- Li2TiN2 [P-3m1]: DFT (PBEsol) computed smallest direct gap 1.494 eV
- monoclinic HfSiC₂ [Cm, No. 8]: CAM-B3LYP computed smallest direct gap 4.722 eV
- rhombohedral CdAlAsSe [R3m, No. 160], -1% (0001) biaxial strain: HSE06 hybrid DFT computed smallest direct gap 1.969 eV
- CdHfO3 [R-3]: B1WC computed smallest direct gap 4.543 eV
- tetragonal PbSn₄SeTe₄ [I4mm, No. 107], +3% (100) biaxial strain: r2SCAN meta-GGA (remark: doubtful: the gap is so narrow that the bands may be crossed or inverted) computed smallest direct gap 0.397 eV
- tetragonal BaSe₂S [P4̄2₁m, No. 113], -2% [100] uniaxial strain: mBEEF computed smallest direct gap 1.603 eV
- Ga2PAs [P3m1], -1% biaxial strain in the (0001) plane: r2SCANh computed smallest direct gap 1.948 eV [expt.: GaP0.5As0.5 (alloy, F-43m): smallest direct gap 2.04 eV (polycrystal, 1e+17 carriers per cm³, 300 K, electroreflectance)]
- cubic MgScIrPb [F4̄3m, No. 216]: DFT (PBEsol) (remark: doubtful: the gap is so narrow that the bands may be crossed or inverted) computed smallest direct gap 0.287 eV
- tetragonal Cu₂AlBSe₄ [I4̄, No. 82]: r2SCAN+SOC computed smallest direct gap 1.805 eV
- tetragonal AlB₄N₅ [I4̄m2, No. 119], -1% [110] uniaxial strain: DFT (PBEsol) computed smallest direct gap 3.551 eV
- 2H-SiC, +1% strain along [112̄0], no Poisson relaxation: HSE06 hybrid DFT computed smallest direct gap 4.999 eV [expt.: unstrained SiC (cubic, F-43m): smallest direct gap 6.0 eV (300 K)]
- hexagonal AuCuIn₂O₄ [P6̄m2, No. 187]: SCAN0 computed smallest direct gap 3.617 eV